{"compound": "Ta3N5", "space_group": "Cmcm, no. 63", "system": "Mg substituting for Ta, on the 8f site with 6 N neighbours at a mean 2.09 Å", "method": "HSE06", "ε(+1/0) − E_v [eV]": 1.08, "E_c − ε(+1/0) [eV]": 1.19}
{"compound": "isolated neutral F–F atom pair", "system": "lowest electronic state found, spin-unrestricted", "method": "scalar-relativistic Hartree-Fock", "remark": "unlike r2SCAN's", "net number of unpaired electrons at 0.5 Å": 4, "net number of unpaired electrons at 0.6 Å": 2}
{"compound": "sapphire (Al2O3)", "system": "As substituting for Al, charge +1, spin 1/2, about C3 symmetry, nucleus: Al with 6 O at 1.82 to 1.99 Å, 2.86 Å from the atom with the most spin, mean of 3 alike", "method": "PBEsol on HSE06 geometries", "remark": "this charge is never the stable one", "²⁷Al nuclear quadrupole coupling constant (NQCC) [MHz]": -2.42, "N↑ − N↓ in the atom's Voronoi cell [electrons]": -0.001}
{"compound": "excess K atom dissolved in OSG (SiCOH) with 1 methyl : 3 Si", "system": "charge +1, Fermi level at mid-gap, mean over cells' lowest sites", "method": "r2SCAN+rVV10 on r2SCAN geometries", "remark": "not checked against measurements; the glass is a bond-switching model", "heat of solution relative to bulk K [eV]": -2.13, "solution energy relative to a free K atom [eV]": -3.05}
{"compound": "polar orthorhombic (Pca21) ZrO2 with Ga on 6.25% of the cation sites and compensating vacancies on 1.56% of the O sites", "system": "(111) film at -1% biaxial strain, one quasi-random Zr30Ga2O63 cell, single domain, axis 1 the long one and 3 along the polarization as counted from fluorite", "method": "r2SCAN+rVV10", "remark": "the polar phase is strongly distorted; functionals disagree widely", "e33 (clamped-ion) [C/m2]": 0.53, "e33, ionic part [C/m2]": -2.21}
{"compound": "gas-phase dissociation MnMe(CO)4 → Mn(CO)4 + CH3", "method": "B2GP-PLYP-D3(BJ)//ωB97X-D3(BJ)", "remark": "not checked against measurements; a ground state's spin is unsure; spin-contaminated", "BDE(0 K) [eV]": 2.54}
{"compound": "substitutional Al_Hf defect at the (100) 180° domain wall of Pca2_1 Hf0.5Zr0.5O2", "system": "with the tetragonal pattern reversed and the polar layers in register, cations ordered in planes that alternate along c, charge -1, defect at (0, 0, 0) of the non-polar parent's cell, one defect per 51 Å² of wall, wall moving with oxygen crossing the cation plane", "method": "HSE06 on r2SCAN+rVV10 geometries", "remark": "not checked against measurements", "domain-wall motion barrier without the defect, for the same wall area [eV]": 0.106}
{"compound": "a-In–Ga–Zn–O with cation ratio In:Ga:Zn = 2:1:3", "system": "O atom (bonded to 2 In and 2 Zn; 2.43 Å from the defect) at an O vacancy holding one H (charge -1; as H on metal; the missing O was bonded to 2 In and 2 Zn; nearest metals Zn at 1.9 Å, In at 1.9 Å, Zn at 2.3 Å, In at 2.6 Å and Zn at 3.7 Å)", "method": "HSE06 on r2SCAN geometries", "remark": "such values missed their lab check; a learned potential made the glass; it may ionize in a larger cell; metals trap two of the electrons, and in HSE06 such forms are almost never as stable as charge +1", "electric quadrupole coupling constant C_Q of the O-17 nucleus [MHz]": -1.52}
{"compound": "CH2NH adsorbed on the Si-terminated CoSi2(111) surface", "method": "rev-vdW-DF2", "ΔE_ZPE,ads [eV]": 0.09, "adsorbate net charge from Bader charge analysis [e]": -1.16, "work function shift on adsorption at 1 adsorbate per 1.12 nm² [eV]": -0.56, "highest unscaled harmonic adsorbate frequency ω_max [cm-1]": 3349}
{"compound": "gas-phase reaction [NiCl2]2 → 2 NiCl2", "method": "r2SCAN-D4//PBE0-D3(BJ)", "remark": "not checked against measurements; a ground state's spin is unsure", "dissociation enthalpy (T = 298 K) [kJ mol⁻¹]": 127.7}
{"compound": "a 2-atom Ir cluster on Mo(110)", "system": "lowest form found, unreacted with the surface", "method": "RPBE", "remark": "the same calculation in r2SCAN+rVV10 missed its lab check", "energy gain per atom on clustering of isolated adatoms (positive if clustering is favorable) [eV]": -0.02, "energy to remove one atom from the cluster as an isolated adatom [eV]": -0.03, "ΔE per atom relative to bulk metal [eV]": -0.14, "per-atom atomisation energy of the adsorbed cluster into gas-phase atoms, leaving the clean slab [eV]": 6.67}
{"compound": "crystalline Si3Ge (P-4m2) with 2.5×10²⁰ cm⁻³ of As impurities at 2.08% Ge-site occupancy", "system": "ordered alloy, periodic array of neutral dopants, at the undoped r2SCAN lattice, no spin-orbit coupling", "method": "r2SCAN", "remark": "the same calculation in HSE06 missed its lab check", "optical effective mass of the undoped host in the rigid-band approximation at the same electron concentration [m_e]": 0.435, "unscreened plasma energy E_p for an equal density of conduction electrons in the frozen band structure of the undoped crystal [eV]": 0.892}
{"compound": "product complex of the gas-phase protolysis Cu(hfac)(vtms) + HCl → Cu(vtms)Cl + Hhfac", "system": "singlet; Hhfac: hexafluoroacetylacetone (enol), hfac: hexafluoroacetylacetonate, vtms: vinyltrimethylsilane, SiC5H12", "method": "r2SCAN-D4//ωB97X-D3(BJ)", "remark": "not checked against measurements", "enthalpy change from the free reactants at 298 K [kJ mol⁻¹]": -18.6}
{"compound": "Si-I", "system": "pair made of an O interstitial defect and a F interstitial defect, charge 0, spin 1/2, about Cs symmetry, nucleus: O with 2 Si at 1.61 to 1.65 Å, part of the defect, 3.42 Å from the atom with the most spin", "method": "DD-PBE0 on HSE06 geometries", "remark": "this charge is never the stable one", "isotropic hyperfine parameter a for ¹⁷O [MHz]": -2.45, "anisotropic ¹⁷O hyperfine coupling constant b (A∥ = a + 2b) [MHz]": -0.41, "¹⁷O C_Q [MHz]": -4.20, "N↑ − N↓ in the atom's Voronoi cell [electrons]": 0.006}
{"compound": "TaC", "space_group": "Fm-3m, no. 225", "system": "vacancy-mediated migration of Co, on C's site, paired with a vacancy of C", "method": "RPBE on r2SCAN geometries", "remark": "not checked against measurements", "impurity–vacancy binding energy (positive if attractive) [eV]": 0.11}
{"compound": "the gas-phase reaction ZnEt2 + NH3 → ZnEt(NH2) + C2H6", "method": "transition-state theory on r2SCAN-D4//PBE0-D3(BJ)", "remark": "not checked against measurements; the barrier from the reactants' complex may be much higher", "log10 of the pseudo-first-order rate coefficient (s⁻¹) at 200 °C under 100 Pa of the co-reactant": -7.6, "log10 of the pseudo-first-order rate coefficient (s⁻¹) at 300 °C under 100 Pa of the co-reactant": -5.8, "log10 of the pseudo-first-order rate coefficient (s⁻¹) at 400 °C under 100 Pa of the co-reactant": -4.5}
{"compound": "one absorbed water molecule (undissociated or split into a hydroxyl pair) in amorphous InGaZnO4 prepared at a cooling rate of 270 K/ps", "system": "at a site beside a void where it rests at charge 0 as two hydroxyls, with O bonded to Ga at 1.91 Å, In at 2.22 Å, Zn at 2.35 Å, and O bonded to Zn at 2.00 Å, Zn at 2.06 Å, In at 2.25 Å, Fermi level at the conduction band minimum, against water vapour", "method": "HSE06", "remark": "a learned potential made the glass; not checked against measurements, and a related check on crystals missed; without dispersion; one site in one model; includes a lasting rearrangement of the glass", "formation energy in charge state 0 [eV]": -1.37}
{"compound": "an intermediate of the gas-phase protolysis RhF6 + HI → RhF5I + HF", "system": "quartet, whose only reacting bonds are the old Rh-F and the new H-F", "method": "ωB97X-D3(BJ)", "Rh–F separation for the bond that undergoes scission in the reaction [Å]": 2.12, "Rh-F MBO (bond broken on reaction)": 0.34, "H–I separation for the bond that undergoes scission in the reaction [Å]": 5.16, "H-I MBO (bond broken on reaction)": 0.00, "rhodium–iodine distance for the bond that the reaction forms [Å]": 3.40, "Rh-I Mayer bond order (bond formed by the reaction)": 0.02}
{"compound": "InAl7N8", "space_group": "Cm, no. 8", "system": "Au substituting for Al, an ordered alloy, on the 4b site with 4 N neighbours at a mean 1.90 Å", "method": "r2SCAN", "closest gold–nitrogen distance, charge state +2 [Å]": 2.04, "Au off-site displacement, q = +2 [Å]": 0.06, "closest gold–nitrogen distance, charge state -1 [Å]": 2.17, "Au off-site displacement, q = -1 [Å]": 0.17, "closest gold–nitrogen distance, charge state -2 [Å]": 2.23, "Au off-site displacement, q = -2 [Å]": 0.30}
{"compound": "gaseous GaMe2Ph", "system": "name: dimethyl(phenyl)gallium", "method": "r2SCAN-D4//ωB97X-D3(BJ)", "remark": "not checked against measurements; an electronic state is unsure", "vertical IE [eV]": 8.70}
{"compound": "m-HfO2", "system": "C substituting for O, threefold O site, charge +4, C relaxed off the site, like an interstitial beside a vacancy", "method": "r2SCAN", "shortest C–Hf distance among the neighbors of C and of its initial site [Å]": 2.51, "C–Hf stretching force constant for the nearest Hf among the neighbors of C and of its initial site [eV/Å²]": 2.9, "interatomic distance from C to its 2nd nearest Hf among the neighbours of C and of its original site [Å]": 2.52, "C–Hf bond-stretching force constant k (2nd closest Hf among the neighbours of C and of its original site) [eV/Å²]": 3.6, "distance r(C–Hf) to the 3rd nearest of the Hf atoms adjacent to C or to its site before relaxation [Å]": 2.65, "longitudinal spring constant between carbon and its 3rd nearest hafnium atom among the neighbors of its relaxed and initial positions [eV/Å²]": 3.4}
{"compound": "decomposition of adsorbed COOH to adsorbed CO and adsorbed OH on Al-terminated θ-CuAl2(001)", "method": "harmonic transition-state theory on rev-vdW-DF2", "remark": "this method missed its lab check on barriers", "log10 of the forward rate coefficient in s⁻¹ at 200 °C": 8.3, "log10 of the forward rate coefficient in s⁻¹ at 300 °C": 9.0, "log10 of the forward rate coefficient in s⁻¹ at 400 °C": 9.5, "base-10 logarithm of the per-site reverse rate constant in s⁻¹ at 300 °C and unit coverages": 2.7}
{"compound": "AsOF + F channel of gas-phase AsOF2 dissociation", "method": "r2SCAN-D4//ωB97X-D3(BJ)", "remark": "not checked against measurements", "BDE(0 K) [eV]": 2.68}
{"compound": "wurtzite AlN", "space_group": "P63mc, no. 186", "system": "C substituting for N, charge +2, spin 1/2, about Cs symmetry, nucleus: Al with 3 N at 1.84 to 1.89 Å and 1 C at 2.30 Å, 2.3 Å from the atom with the most spin, mean of 2 alike", "method": "HSE06", "remark": "this charge is never the stable one; the ground state is unsure; the isotropic part lacks core polarization", "²⁷Al principal hyperfine constant A_ii (smallest in magnitude) [MHz]": 16.6, "intermediate-magnitude principal value of the ²⁷Al hyperfine tensor [MHz]": 17.1, "principal ²⁷Al hyperfine coupling of largest magnitude [MHz]": 41.8}
{"compound": "amorphous SiO2 with 4.1 OH per nm²", "system": "reaction OH* + benzotriazole → C6H4N3* + H2O, 1.45 nm² cell, gas at 10 Pa", "method": "transition-state theory on r2SCAN+rVV10", "remark": "not checked against measurements; one patch of a glass that a learned potential made; the slab has a lower form", "E_a for desorption of the gaseous product (Arrhenius, 250 °C) [eV]": 0.48, "log10 of the prefactor of desorption of the gaseous product in s⁻¹ at 250 °C": 15.3, "lg(k_des/s⁻¹) for gaseous product desorption, T = 250 °C": 10.6}
{"compound": "InN", "space_group": "P63mc, no. 186", "system": "TSD with Burgers vector 1c, Burgers vector [0001], line along [0001], lowest core structure found, dipole array with cores 20 Å apart", "method": "r2SCAN", "remark": "not checked against measurements; the cell has little or no gap, so it may not be converged; a split core, whose energy depends on the cell", "dislocation core energy per unit length (core radius r_c = b) [eV/Å]": 1.684, "dislocation energy per unit length, including core and elastic contributions [eV/Å]": 2.264}
{"compound": "NiSi(010) surface step CH2CCHC(ad) → CHCCHC(ad) + H(ad) (Ni/Si-terminated, cell edges b < a < c)", "method": "RPBE//rev-vdW-DF2", "remark": "the surface itself rearranges", "barrier height from the adsorbed reactant to the transition state [eV]": 1.29}
{"compound": "Ru(chd)(CO)3 adsorbed on Ru(0001) precovered with 3.8 NH per nm²", "system": "1.59 nm² cell, chd: 1,3-cyclohexadiene", "method": "optB88-vdW//rev-vdW-DF2", "remark": "the same calculation in rev-vdW-DF2 missed its lab check on clean surfaces", "adsorption energy, with more negative values meaning stronger binding [eV]": -3.00, "adsorption energy penalty vs. the clean surface (positive = weaker binding) [eV]": 0.45}
{"compound": "a-In–Ga–Zn–O with cation ratio In:Ga:Zn = 10:1:1", "system": "In atom (with a share of the trapped electrons; neighbours O at 2.12, 2.16, 2.18, 2.25 and 2.48 Å; nearest metal In at 2.74 Å; 5.03 Å from the defect) at interstitial H (charge -1; as a hydroxyl; nearest metals In at 2.6 Å, Zn at 2.6 Å, In at 2.7 Å, In at 2.8 Å and Zn at 2.9 Å)", "method": "r2SCAN", "remark": "such values missed their lab check, which had only other elements; a learned potential made the glass; it may ionize in a larger cell; metals trap two of the electrons, and in HSE06 such forms are almost never as stable as charge +1", "QCC C_Q for In-115 [MHz]": -174, "EFG tensor asymmetry": 0.80}
{"compound": "Cu_5 cluster on the clean ZrN(100) surface", "system": "lowest form found, unreacted with the surface", "method": "r2SCAN+rVV10", "remark": "this method missed its lab check; the program warned about an electronic state", "energy to remove one atom from the cluster as an isolated adatom [eV]": 1.26}
{"compound": "the aqueous cleavage of the Si-O bond of Si(OH)3-OH by HF", "system": "3 further explicit waters, etchant at 1 mol/L, associative path", "method": "r2SCAN-D4/SMD//B3LYP-D4", "remark": "this method missed its lab check; in ωB97M-V/SMD it lies below a neighboring minimum, so is no barrier from that side", "TS2 free energy referenced to the free reactants (H-transfer step, T = 25 °C) [kJ mol⁻¹]": 20.2}
{"compound": "interstitial F at the Σ5 (310)[001] symmetric tilt grain boundary in CsCl-type RhAl", "system": "one solute atom per 0.84 nm²", "method": "PBEsol", "remark": "not checked against measurements", "effect of solute on work of separation, per solute atom, Rice-Wang (positive = cohesion-enhancing, negative = embrittling), ground-state solute site on either fracture surface [eV]": -2.26}